Relaxed structures from a DFT study of the gas-phase ligand exchange Pt(CH2CHCH2)2 + AlH3 → PtH(CH2CHCH2) + AlH2(CH2CHCH2)

They can include metastable forms and fragments. Learned potentials proposed many of the starting structures.

A free molecule (3 C, 6 H and 1 Pt atoms, singlet), relaxed in ωB97X-D3(BJ):
10
pbc="F F F"
Pt -0.273 -1.168 -0.738
C 1.021 0.326 -0.363
H 0.88 1.14 -1.087
H 2.068 0.032 -0.23
C 0.145 0.261 0.803
H 0.511 -0.162 1.744
C -1.218 0.419 0.588
H -1.925 0.159 1.381
H -1.596 1.07 -0.207
H 0.386 -2.077 -1.893

An intermediate (1 Al, 6 C, 13 H and 1 Pt atoms, singlet), relaxed in ωB97X-D3(BJ):
21
pbc="F F F"
Pt 0.43 -0.254 -0.503
C 0.055 1.869 -0.956
H -0.499 1.946 -1.897
H 1.036 2.351 -0.929
C -0.652 1.694 0.234
H -0.11 1.881 1.17
C -2.073 1.348 0.343
H -2.663 1.743 -0.499
H -2.511 1.64 1.307
C 2.382 -0.15 0.465
H 2.595 0.565 1.265
H 3.057 -0.105 -0.399
C 1.736 -1.368 0.787
H 1.336 -1.515 1.796
C 1.258 -2.197 -0.272
H 0.61 -3.041 -0.022
H 1.874 -2.33 -1.171
Al -2.063 -0.671 0.104
H -3.252 -1.226 -0.806
H -0.866 -0.651 -1.423
H -1.679 -1.528 1.406

The reactants' complex (1 Al, 6 C, 13 H and 1 Pt atoms, singlet), relaxed in ωB97X-D3(BJ):
21
pbc="F F F"
Pt 0.207 0.167 -0.27
C 0.068 2.257 -0.861
H 0.096 2.18 -1.955
H 0.728 3.008 -0.422
C -1.088 1.865 -0.15
H -1.233 2.223 0.874
C -1.844 0.726 -0.567
H -1.991 0.53 -1.636
H -2.665 0.392 0.072
C 2.301 -0.241 -0.697
H 3.093 0.363 -0.248
H 2.3 -0.285 -1.793
C 1.735 -1.294 0.056
H 2.007 -1.402 1.111
C 0.547 -1.949 -0.393
H 0.08 -2.679 0.272
H 0.406 -2.151 -1.462
Al -1.095 -0.861 1.799
H -2.219 -1.896 1.327
H 0.185 -1.485 2.537
H -1.616 0.53 2.407
